Simulation summary

Within PBEsol, AlN is found to have an on-site force constant of Al along the softest direction of 19.6 eV/Å², an on-site force constant of Al along the intermediate principal axis of 21.8 eV/Å² and an Al self-force constant along the stiffest principal axis of 21.8 eV/Å².